Q: What does DFT-LDA give for Ta2OsIr2NiZn2 [C222]?
A: The density of states N(E) averaged over approximately EF ± 0.4 eV is 0.442 states/eV per atom.

Task: estimate the DFT-LDA result for CSe2 [P-3m1].
Answer: density of states N(E) averaged over approximately EF ± 0.4 eV 0.549 states/eV per atom

Task: estimate the DFT (PBEsol) result for hafnium molybdenum phosphide (HfMo6P4) [P-6m2] (external pressure of 3 GPa).
Answer: density of states N(E) averaged over approximately EF ± 0.4 eV 0.654 states/eV per atom

Task: estimate the MS-PBEl result for CoPtIr2Ge2Si6 [Pm] (-2% (001) biaxial strain).
Answer: density of states N(E) averaged over approximately EF ± 0.4 eV 0.281 states/eV per atom